{"compound": "BaCaPb intermetallic", "space_group": "Pnma, No. 62", "system": "P = 3 GPa", "method": "PET-OMat-S (machine-learned potential)", "volume [Å³ per atom]": 35.9}
{"compound": "Ta4VB6", "space_group": "Cmmm", "method": "GGA-PBEsol", "volume [Å³ per atom]": 10.2}